DFT results

Crystal & Symmetry & Method & Effective LO phonon energy ħω_LO [meV] \\
\hline
GeRuS & Pmn2_1 & DFT (r2SCAN) & 31 \\
BiSc2SbO8 & Cmmm & DFT (r2SCAN) & 73 \\